First-principles data

AgCrP<sub>2</sub>Se<sub>6</sub>, nanosheet by DFT-LDA => maximum site-projected spin moment 3.188 μ_B
CdZnMn4O8 (F222) by RPBE => maximum site-projected spin moment 3.478 μ_B
CsF<sub>6</sub>KMn (F-43m), keeping the CsRbMnF<sub>6</sub> lattice by PBE+U => maximum site-projected spin moment 2.937 μ_B
GaGdO<sub>3</sub> (R3c) by DFT (PBE) => maximum site-projected spin moment 6.797 μ_B
ScIrCo (Pnma) by DFT (PBE) => maximum site-projected spin moment 1.410 μ_B
BiMn<sub>2</sub>O<sub>6</sub>Sb (R3), ε<sub>biax</sub> = +2.25% in the (0001) plane, all other strains zero by DFT (PBEsol) => maximum site-projected spin moment 3.666 μ_B, ⟨σ<sub>∥</sub>⟩ (tension positive) 6.412 GPa
CoS<sub>6</sub>Sr<sub>2</sub>W (Fm-3m), P = 2 GPa by DFT (PBE) => maximum site-projected spin moment 1.046 μ_B
MoSe<sub>4</sub>V (P-6m2) by DFT-LDA => maximum site-projected spin moment 0.814 μ_B